Computed values

ωB97M-V//PBE0-D3(BJ) in PySCF run on the gas-phase reaction MoCp(CO)2(NO) → Mo(CO)2(NO) + Cp (remark: not checked against measurements; unsure, as CCSD(T) disagrees) finished: reaction enthalpy ΔrH at T = 298 K = 508.7 kJ mol⁻¹
ωB97M(2)//PBE0-D3(BJ) run on the gas-phase reaction MoCl5 + SiH4 → MoHCl4 + SiH3Cl (remark: not checked against measurements) finished: reaction enthalpy ΔHr at T = 298 K = -17.8 kJ mol⁻¹
ωB97M-V//ωB97X-D3(BJ) run on the gas-phase ligand exchange SiH(CH3)3 + Zn(C2H5)2 → SiH(CH2CH3)(CH3)2 + Zn(C2H5)(CH3) (remark: not checked against measurements) finished: enthalpy change of the reaction at 298 K = -9.9 kJ mol⁻¹, ΔrG(100 °C, 1 bar) = -16.2 kJ mol⁻¹, ΔrG(200 °C, 1 bar) = -17.8 kJ mol⁻¹, ΔrG(300 °C, 1 bar) = -19.3 kJ mol⁻¹, ΔrG(400 °C, 1 bar) = -20.8 kJ mol⁻¹
r²SCAN-D4//ωB97X-D3(BJ) run on ligand redistribution AlH(CH3)2(g) + AlCl3(g) → AlH(CH3)Cl(g) + Al(CH3)Cl2(g) (remark: not checked against measurements) finished: enthalpy change of the reaction at 298 K = -30.8 kJ mol⁻¹
CCSD(T)//PBE0-D3(BJ) run on the gas-phase reaction BH2(SMe) → BH + MeSH (remark: not checked against measurements) finished: reaction enthalpy ΔHr at T = 298 K = 433.7 kJ mol⁻¹
r²SCAN-D4//PBE0-D3(BJ) run on the gas-phase reaction InI3 + HF → InFI2 + HI (remark: not checked against measurements) finished: reaction enthalpy ΔHr at T = 298 K = 76.0 kJ mol⁻¹
r²SCAN+rVV10//PBE0-D3(BJ) run on gas-phase reaction CHCCHCCCHCHO → CHCCHCCCH + HCO (remark: not checked against measurements) finished: reaction enthalpy ΔrH at T = 298 K = 325.1 kJ mol⁻¹
r²SCAN+rVV10//PBE0-D3(BJ) run on gas-phase reaction SiBr2Cl2 → SiBr2Cl + Cl (remark: not checked against measurements) finished: reaction enthalpy ΔrH at T = 298 K = 431.9 kJ mol⁻¹
ωB97M(2)//PBE0-D3(BJ) run on the gas-phase reaction SnMe3(iBu) → SnHMe3 + Me2C=CH2 (remark: not checked against measurements) finished: reaction enthalpy ΔHr at T = 298 K = 91.9 kJ mol⁻¹
r²SCAN-D4//ωB97X-D3(BJ) run on the gas-phase reaction MoO2Br2 + SiH(OSiH3)3 → MoO2(Si(OSiH3)3)Br + HBr, second reactant: a molecular model of a hydride; surface modeled: silica (remark: not checked against measurements; a species has a lower, rearranged form) finished: enthalpy change of the reaction at 298 K = 136.2 kJ mol⁻¹
PBE0-D3(BJ) run on gas-phase reaction SbH2(OEt) → SbH + EtOH (remark: not checked against measurements) finished: reaction enthalpy ΔHr at T = 298 K = 94.4 kJ mol⁻¹, ΔrS(298 K, 1 bar) = 145 J/(mol K)
CCSD(T)//ωB97X-D3(BJ) run on gas-phase ligand exchange Rh(CH2CHCHCH2)Cp + Al(CH3)3 → Rh(CH2CHCHCH2)(CH3) + Al(CH3)2Cp (remark: not checked against measurements) finished: enthalpy change of the reaction at 298 K = 209.3 kJ mol⁻¹
ωB97M-V//ωB97X-D3(BJ) run on gas-phase oxidative addition of HI to Ru(CO)4 to form RuHI(CO)4 (remark: this method missed its lab check on transition metals' reaction enthalpies) finished: enthalpy change of the reaction at 298 K = -191.3 kJ mol⁻¹, ΔrG(100 °C, 1 bar) = -133.7 kJ mol⁻¹, ΔrG(200 °C, 1 bar) = -117.9 kJ mol⁻¹, ΔrG(300 °C, 1 bar) = -102.2 kJ mol⁻¹, ΔrG(400 °C, 1 bar) = -86.5 kJ mol⁻¹
rev-vdW-DF2//PBE0-D3(BJ) run on the gas-phase reaction AlF2I → AlF2 + I (remark: not checked against measurements) finished: reaction enthalpy ΔrH at T = 298 K = 312.8 kJ mol⁻¹
ωB97M-V//ωB97X-D3(BJ) run on the gas-phase ligand exchange Ru(EtCp)2 + Al(CH3)3 → Ru(EtCp)(CH3) + Al(EtCp)(CH3)2 (remark: not checked against measurements) finished: enthalpy change of the reaction at 298 K = 300.9 kJ mol⁻¹, ΔrG(100 °C, 1 bar) = 286.8 kJ mol⁻¹, ΔrG(200 °C, 1 bar) = 282.5 kJ mol⁻¹, ΔrG(300 °C, 1 bar) = 278.0 kJ mol⁻¹, ΔrG(400 °C, 1 bar) = 273.5 kJ mol⁻¹
r²SCAN-D4//ωB97X-D3(BJ) run on gas-phase reaction SiCl3(CH2CH2CH3) + cyclo[OSiH2OSiH2OSiH2OSiH2] → SiCl2(CH2CH2CH3)(OSiH2OSiH2OSiH2OSiH2Cl), second reactant: a molecular model of a siloxane ring of four Si; surface modeled: silica (remark: not checked against measurements) finished: enthalpy change of the reaction at 298 K = -29.7 kJ mol⁻¹